First-principles data

Task: estimate the B2GP-PLYP-D3(BJ)//ωB97X-D3(BJ) result for the gas-phase dissociation V(O)Me3 → V(O)Me2 + CH3 (remark: not checked against measurements).
Answer: bond dissociation energy at 0 K 2.71 eV

Task: estimate the ωB97M-V//ωB97X-D3(BJ) result for the gas-phase dissociation GeH3(OMe) → GeH2(OMe) + H (remark: not checked against measurements).
Answer: bond dissociation energy at 0 K 3.48 eV

Task: estimate the PBE0-D3(BJ)//ωB97X-D3(BJ) result for the gas-phase dissociation HfCpCl → HfCp + Cl (remark: not checked against measurements; a ground state's spin is unsure).
Answer: bond dissociation energy at 0 K 5.47 eV

Task: estimate the r2SCAN-D4//ωB97X-D3(BJ) result for the dissociation of gaseous SeI into Se and I atoms (remark: not checked against measurements).
Answer: bond dissociation energy at 0 K 2.15 eV

Q: What does r2SCAN-D4//ωB97X-D3(BJ) give for gas-phase TiO(OH)₂ fragmentation yielding TiO(OH) and OH (remark: not checked against measurements)?
A: The bond dissociation energy at 0 K is 5.32 eV.

Task: estimate the B2GP-PLYP-D3(BJ)//ωB97X-D3(BJ) result for the dissociation of WF₃Cl₂ into WF₂Cl₂ and F in the gas phase (remark: not checked against measurements).
Answer: bond dissociation energy at 0 K 4.84 eV

Task: estimate the PBE0-D3(BJ)//ωB97X-D3(BJ) result for the gas-phase dissociation HNMe2 → NHMe + CH3 (parent molecule: dimethylamine) (remark: not checked against measurements).
Answer: bond dissociation energy at 0 K 3.33 eV

Task: estimate the B2GP-PLYP-D3(BJ)//ωB97X-D3(BJ) result for the dissociation of MoH₂Cl₂ into MoHCl₂ and H in the gas phase (remark: not checked against measurements).
Answer: bond dissociation energy at 0 K 2.46 eV